Computed values

r2SCAN ΔSCF on HSE06 geometries run on Si(110)–SiO2 interface, Si atom (bonded to 4 Si at 2.35 to 2.36 Å; 3.0 Å from the defect's centre; 6.5 Å into the Si from the interface) at interstitial H (charge +1; 7.6 Å into the Si from the interface) in a stack (remark: atoms' shifts narrowly missed their lab check; one small model of the interface; the frozen core made Si's shifts 12% too large in test molecules) finished: ΔBE(Si 2p) vs. the interior mean of defect-free Si = 0.41 eV